DFT results

We ran DFT (PBEsol) on intermetallic Ti6PtAg in Pm-3 (remark: without LO-TO splitting) and found that its highest-frequency Γ mode without LO–TO splitting is 293 1/cm.

We ran rVV10 on Sn3S2Se4 in P-3m1 (remark: without LO-TO splitting) and found that its highest-frequency Γ mode without LO–TO splitting is 300 1/cm.

We ran r2SCAN meta-GGA on intermetallic Rh5Pt in P4/mmm and found that its unit-cell parameter a is 2.701 angstrom, its c lattice constant is 11.49 angstrom, its ρ is 14.05 g/cm³ and its mean nearest-neighbour distance is 2.677 angstrom.

We ran DFT (PBEsol) on InAu2Bi in Pmmn and found that its computed band-gap energy is 0.00 eV.

When zinc indium aluminum sulfide (ZnInAlS4) in I-4 (-1.5% biaxial strain in the (100) plane) is calculated with r2SCAN meta-GGA, the ε_s is 8.3.

We ran PET-OMAD-S (machine-learned potential) on Al5PSb4 in R3m and found that its mean atomic volume is 27.2 A^3/atom.

When CuAl4Si in R-3m is calculated with r2SCAN meta-GGA, the room-temperature resistivity is 12.9 micro-ohm cm.

When Sn2Zn2SbP3 in C2 is calculated with DFT-LDA, the maximum zone-centre phonon frequency ω_max of the modelled cell is 343.2 1/cm and the energy of mixing ΔE_mix (reference states: ZnSnP2 and ZnSnSb2, both in space group I-42d) is 29.10 meV/atom.